Calculations on gaseous CuCl(NH3) (name: amminechlorocopper) with CCSD(T)//ωB97X-D3(BJ) (remark: not checked against measurements) yield a vertical ionisation energy (VIE) of 9.22 eV, an IP_ad of 9.25 eV, a vertical EA of 0.38 eV, an adiabatic electron affinity of 0.43 eV and a negative-ion vertical detachment energy of 0.42 eV.

With rev-vdW-DF2, we obtain for a vacancy of W beside a vacancy of S in free-standing monolayer 2H-WS2 (remark: not checked against measurements) a binding energy Eb (positive means attraction) for neutral pair from neutral constituents of 1.87 eV.

Calculations on gaseous GaCl3(thf)⁺ (doublet, cation of: trichloro(tetrahydrofuran)gallium) with ωB97X-D3(BJ) yield a Ga partial atomic charge (Hirshfeld) of 0.53 e, a lowest net atomic charge on Cl from Hirshfeld population analysis of -0.11 e, a Hirshfeld charge of the most positive chlorine atom of 0.06 e, a Hirshfeld charge on the tetrahydrofuran ligand of 0.46 e, a Hirshfeld Nα − Nβ for the Ga atom of 0.01 and a minimum Cl atomic spin population (Hirshfeld) of 0.00.

With HSE06 on r2SCAN geometries, we obtain for a Ga atom (bonded to 4 O; 3.40 Å from the defect) at interstitial H (charge +1; as a hydroxyl; nearest metals Ga at 2.4 Å, Ga at 2.5 Å, In at 2.5 Å, Ga at 2.8 Å and Ga at 2.9 Å) in amorphous In-Ga oxide (In:Ga = 1:5) (remark: such values missed their lab check; a learned potential made the glass) a ⁷¹Ga QCC (C_Q) of 22.2 MHz.

Calculations on a Ga atom (bonded to 5 O at 1.87 to 2.11 Å) in amorphous In-Ga oxide (In:Ga = 1:2) (defect-free, quenched sample 1) with LAK on r2SCAN geometries (remark: such values missed their lab check; a learned potential made the glass) yield a ⁷¹Ga QCC (C_Q) of 14.2 MHz.

Calculations on adsorbed layer of H atoms on Al/Ru-terminated RuAl(110) (supercell area of 1.01 nm²) with rev-vdW-DF2 (remark: not checked against measurements) yield an average formation energy per adsorbate with respect to H2 gas, 1.0 adsorbates/nm² of -0.65 eV, an average formation energy per adsorbate with respect to H2 gas, 3.9 adsorbates/nm² of -0.69 eV, an average formation energy per adsorbate with respect to H2 gas, 7.9 adsorbates/nm² of -0.71 eV, an average formation energy per adsorbate with respect to H2 gas, 9.9 adsorbates/nm² of -0.64 eV, an average formation energy per adsorbate with respect to H2 gas, 11.8 adsorbates/nm² of -0.59 eV and an average formation energy per adsorbate with respect to H2 gas, 13.8 adsorbates/nm² of -0.56 eV.

Calculations on Si at the symmetric (11-23)[1-100] tilt GB in Ru (hcp) (taking the place of ruthenium atoms, 1.21 solute atoms per square nanometre) with r2SCAN yield a minimum Si–Ru separation of 2.45 Å, a q_Bader(Si solute) of 0.52 e and a change in grain boundary normal expansion with respect to the clean boundary of -0.02 Å.

With r2SCAN+rVV10, we obtain for an O atom (bonded to C, and to Hf of the surface; accepting an H bond from O) of intact adsorbed acetylacetone (enol) on amorphous HfO2 with 6.7 OH per nm² (coverage 0.84 per nm²) (remark: one small patch, and a learned potential made the glass) an O-C bond distance of 1.27 Å, a d(O–Hf_surf) of 2.37 Å, an acceptor···H separation in the H bond accepted from O–H of 1.75 Å and a vertical offset Δz from the highest non-H atom of the pre-adsorption surface of -1.4 Å.

With RPBE-D3//r2SCAN+rVV10, we obtain for acetic acid adsorbed on 4H-SiC(0001), with one OH on each top Si atom (adsorbed as the whole molecule, 1.02 per square nanometre) (remark: not checked against measurements; an idealized termination) an E_slab+ads − E_slab − E_ads,free of -0.49 eV.

Calculations on the dissociative attachment of a free electron to CH2F (gas phase, products CH2⁻ and F) with r2SCAN-D4//ωB97X-D3(BJ) (remark: not checked against measurements) yield a thermodynamic threshold (T = 0 K) of 4.55 eV.

With HISS, we obtain for Ag in an interstitial position (Ag_i) in quartz (silica) in P3221, #154 (spin-polarized, total moment 1 μB at charge state 0 and 0 μB at charge state -1, not the lowest-energy structure but a metastable one at charge state 0) (remark: one charge is never the lowest (negative U); such barriers missed their lab check, and real ones can be far lower) a classical electron capture barrier at charge 0 from the configuration coordinate diagram of 1.68 eV, a Marcus activation energy for electron capture by the defect in charge state 0 of 1.88 eV and a Marcus barrier for valence-band hole capture by the -1 charge state of 2.43 eV.

Calculations on a Zn atom (bonded to 5 O; 3.59 Å from the defect) at an O vacancy holding one H (charge +1; as H on metal; the missing O was bonded to 3 In; nearest metals In at 2.1 Å, In at 2.2 Å, In at 2.4 Å, In at 3.1 Å and In at 3.2 Å) in a-In–Ga–Zn–O with cation ratio In:Ga:Zn = 4:2:3 with r2SCAN (remark: not checked against measurements; a learned potential made the glass; without the cell's charged background, about 0.2 eV higher per unit of positive charge; with the core hole its sign may differ) yield an initial-state contribution to the Zn 1s binding energy shift from the average over Zn atoms in the defect-free film of -0.25 eV and an initial-state ΔBE(Zn 1s) vs. the same atom without the defect of 0.07 eV.

With HSE06, we obtain for a defect pair of a Zn-site vacancy and a W substitutional on In (V_Zn–W_In) in IGZO in P2/m, #10 (ordered cation distribution, stable (not metastable) configuration for each charge state) (remark: the supercell may bias an open shell's anisotropy; not checked against measurements) a biaxial strain coefficient of the formation energy ((001) plane, tensile strain positive) in charge state +2, Fermi energy at the valence-band maximum of 208 meV/% and a linear coefficient of E_f(ε) for uniaxial stress in the [100] direction, ε > 0 in tension, charge state +2, εF at the VBM of 5 meV/%.

With HSE06+rVV10 on r2SCAN+rVV10 geometries, we obtain for Ir adatom on a free-standing 1T-PtSe2 monolayer containing a single top-layer Se vacancy (remark: the same calculation in r2SCAN+rVV10 missed its lab check; may not be converged) a transition-state energy for penetration relative to the free atom of -2.12 eV and a transition-state energy for passing through the sheet, relative to an adatom on the pristine sheet of 1.27 eV.

Calculations on Si on In's site next to interstitial O in bixbyite In2O3 in Ia-3 (charge +2, spin 1/2, on the In site with 6 O at a mean 2.19 Å, about C1 symmetry, nucleus: Si with 6 O at 1.73 to 1.92 Å, part of the defect, 1.87 Å from the atom with the most spin) with DD-PBE0 on HSE06 geometries yield an atomic spin population (Voronoi partitioning) of -0.007 electrons.

With CCSD(T)//ωB97X-D3(BJ), we obtain for the reaction MoF3Cl2(g) + e⁻ → MoF3Cl(g) + Cl⁻(g) (remark: not checked against measurements; some of this molecule's thresholds have a large triples correction) a thermodynamic threshold (T = 0 K) of -1.08 eV.

Calculations on O replacing one S atom in isolated 1L puckered SnS with HSE06 (remark: the defect holds the carrier little better than the perfect sheet does; one charge is never the lowest in HSE06 (negative U); such values missed their lab check) yield a trap level Et − Ev (0/+) of -0.20 eV, a donor ionization energy (0/+) of 2.43 eV and an ε(+1/0) − E_vac of -5.41 eV.

Calculations on a surface Si atom (bonded to H, Si and Ge, and to Si of the adsorbate; 0.1 Å above the adsorbate-free surface's top heavy atom) beside reacted SiF2 (inserted into a surface Ge-Si bond) on Si0.5Ge0.5(100)-(2×1), with one H on each dimer atom (coverage 0.82 per nm²) with HSE06 ΔSCF on r2SCAN+rVV10 geometries (remark: its lab check passed, but had no case like this; one random arrangement of the alloy; other products may be lower) yield a Si 2p3/2 core-level binding energy (CLBE, from the surface's pre-adsorption vacuum level, aligned to one measured peak) of 104.17 eV and a XPS chemical shift of Si 2p3/2 from the substrate component of 0.17 eV.

With rev-vdW-DF2, we obtain for the band of the wag of NH2 bonded to N (mixed with the N-N stretch of NH2 bonded to N; one mode per cell) at the reacting site after the step N-MoF5* + N2H4 → N-MoF4(NHNH2)* + HF (earlier: MoF6 binds at N-H and loses F as HF; one surface proton had also moved) on β-Si3N4(0001) with 6.0 NH2 and 6.0 NH per nm² (1.5 nm² cell) (remark: such values missed their lab check in r2SCAN+rVV10; the product may have lower forms) a ν̃_harm of 837 cm⁻¹.

With r2SCAN + T-matrix and Boltzmann transport, we obtain for a Ga substitutional on Zr (Ga_Zr) in m-zirconia (charge state -1, free-carrier scattering neglected, defect concentration 1 × 10²⁰ cm⁻³, directionally averaged) (remark: this method missed its lab check on dopants that give free carriers; the defect's scattering is probably a little low; the host's anharmonic force constants fit less well than usual) a lattice thermal conductivity κL at 200 K of 13.8 W/mK, a lattice thermal conductivity κL at 400 K of 7.22 W/mK and a lattice thermal conductivity κL at 600 K of 5.13 W/mK.

With RPBE//rev-vdW-DF2, we obtain for CH3C(CH)NCHCHNC(CH)CH3 adsorbed on the Al/Ni termination of NiAl(110) (remark: the same calculation in rev-vdW-DF2 missed its lab check) a formation energy E_f with respect to gaseous CH4, NH3 and H2 of 11.85 eV.

Calculations on the surface reaction CH3CC(ads) → CH2CC(ads) + H(ads) on ScSi(010) with mixed Sc/Si termination (c < a < b) with rev-vdW-DF2 (remark: not checked against measurements) yield a reaction energy for separately adsorbed reactants and products of -0.18 eV.

With B2GP-PLYP-D3(BJ)//ωB97X-D3(BJ), we obtain for the gas-phase dissociative electron attachment e⁻ + SnHEt3 → SnEt3 + H⁻ (remark: not checked against measurements) a thermodynamic threshold (T = 0 K) of 2.62 eV.

With r2SCAN+rVV10, we obtain for calcium- and titanium-codoped wurtzite AlN, with 16.7% and 16.7% of cation sites occupied, respectively ((0001) epitaxial film, +2% biaxial strain, alloy modeled by one Al32Ca8Ti8N48 SQS) an effective coordination number of Al of 3.9, a mean bond length at Al sites of 1.918 Å, an effective coordination number of Ca of 4.2, a mean bond length at Ca sites of 2.297 Å, an effective coordination number of Ti of 3.8 and a mean bond length at Ti sites of 1.937 Å.

Calculations on an anatase cell of 8 TiO2 units with 1 Mg and 2 Ta occupying Ti positions (lowest in energy of the configurations sampled, Cm structure relaxed to zero stress, undistorted anatase axes a ≤ b) with r2SCAN+rVV10 (remark: not checked against measurements; includes local shifts around the defects) yield a mean polar displacement Δ_Ti along a of 0.000 Å, an average Ti polar off-centering along b of 0.013 Å and a mean polar displacement Δ_Ti along c of 0.028 Å.

With r2SCAN+rVV10, we obtain for ZrO2 + 3.12 at.% Gd + 3.12 at.% Nb (cation basis), orthorhombic Pbca, antipolar (σ = 0, single SQS configuration, Zr30GdNbO64) (remark: not checked against measurements) an energy referenced to the polar Pca21 structure of -14.2 meV per formula unit.

Calculations on the gas-phase dissociation ZrCp(NMe2)3 → ZrCp(NMe2)2 + NMe2 with r2SCAN-D4//ωB97X-D3(BJ) (remark: not checked against measurements) yield a bond dissociation energy at 0 K of 3.33 eV.

With transition-state theory with Eckart tunneling on PW6B95-D3(BJ)//ωB97X-D3(BJ), we obtain for the gas-phase reaction Hf(CH3)2Cp2 + Si(OH)(NH2)3 → Hf(OSi(NH2)3)(CH3)2Cp + CpH (second reactant: a molecular model of a silanol on nitride; surface modeled: silicon nitride) (remark: not checked against measurements; part of the path wasn't followed, so the barrier may be higher) a log10 of the bimolecular rate constant in cm³/(molecule·s) at 100 °C (high-pressure limit) of -25.7, a log10 of the bimolecular rate constant in cm³/(molecule·s) at 200 °C (high-pressure limit) of -23.9, a log10 of the bimolecular rate constant in cm³/(molecule·s) at 300 °C (high-pressure limit) of -22.6 and a log10 of the bimolecular rate constant in cm³/(molecule·s) at 400 °C (high-pressure limit) of -21.7.

With LDA, we obtain for wurtzite AlN doped with In (8.33% of all cation sites), with the dopants filling adjacent c-planes in sequence (supercell of Al44In4N48, σij = 0 for all components) (remark: the same calculation in r2SCAN+rVV10 missed its lab check) a high-frequency dielectric constant perpendicular to the c axis of 4.65 and a high-frequency dielectric constant parallel to the c axis of 4.89.

With r2SCAN, we obtain for a Zn atom (neighbours O at 1.88, 1.93 and 2.00 Å; nearest metal In at 3.00 Å; 2.36 Å from the defect) at an O vacancy (charge +2; the missing O was bonded to 2 In and 2 Zn; nearest metals In at 2.2 Å, In at 2.3 Å, Zn at 2.4 Å, Zn at 2.8 Å and Zn at 3.0 Å) in a-In–Ga–Zn–O with cation ratio In:Ga:Zn = 3:1:1 (remark: such values missed their lab check; a learned potential made the glass) a QCC C_Q for Zn-67 of 47.2 MHz and an EFG asymmetry parameter η of 0.65.

Calculations on a pair of neutral Cl and Zn atoms in vacuum (classical trajectories on the repulsive branch of the lowest potential curve found, at the stated c.m. energy) with scalar-relativistic MP2 (remark: not checked against measurements) yield a σMT(E = 100 eV) of 3.18 Å², a σMT(E = 300 eV) of 1.87 Å², a σMT(E = 1000 eV) of 0.986 Å² and a σMT(E = 3000 eV) of 0.471 Å².

With r2SCAN+rVV10, we obtain for polar orthorhombic (Pca21) ZrO2 with Al on 6.25% of the cation sites, Ce on 3.12% of the cation sites and compensating vacancies on 1.56% of the O sites (stress-free, one quasi-random Zr29Al2CeO63 cell) a Z*(Al), mean of 3.47 e, a Z*(Zr), mean of 5.34 e, a Z*(Ce), mean of 5.41 e and a Z*(O), mean of -2.65 e.